First-principles data

Mg2Ir3Zn6, (100) film, about 9 Å thick (on the ordered crystal's own axes), with In for the outermost Mg by HSE06 hybrid DFT → computed Eg 0.00 eV
Sr2ZnNAs in P21/m, (100) surface, 19.5 Å film by HSE12s → computed Eg 1.09 eV
Cu4As in I4/m, (101) surface plane, 9.3 Å thin film by PBEsol+D3(BJ) → computed Eg 0.00 eV
KTl in P63/mmc, (10-10) surface plane, 13.9 Å thin film by HSE06 hybrid DFT → computed Eg 0.00 eV
NiAu3 in P4/mmm, (110) surface, 6.1 Å film by HSE06 hybrid DFT → computed Eg 0.00 eV
Y3Au2Zn3 in Cmcm, (010) surface, 10.3 Å film by HSE06 hybrid DFT → computed Eg 0.00 eV
MgNi2Sb in Fm-3m, (110) surface, 4.3 Å film by HSE06 hybrid DFT → computed Eg 0.00 eV
GeSi2 in I41/amd, (001) surface, 12.4 Å film, hydrogen-capped by HSE12s → computed Eg 1.55 eV